Simulation summary

According to r2SCAN, a Zn atom (bonded to 4 O; 3.81 Å from the defect) at an O vacancy (charge 0; the missing O was bonded to 4 Zn; nearest metals Zn at 1.4 Å, Zn at 1.6 Å, Zn at 1.7 Å, Zn at 2.3 Å and Zn at 3.1 Å) in In-Zn-O in the amorphous phase (In:Zn at. ratio 1:2) (remark: not checked against measurements; a learned potential made the glass; with the core hole its sign may differ) has an initial-state Zn 1s core-level shift (CLS) from the mean Zn binding energy in the defect-free film of 0.03 eV and an initial-state chemical shift of the Zn 1s XPS binding energy from the same atom's defect-free value of 0.00 eV.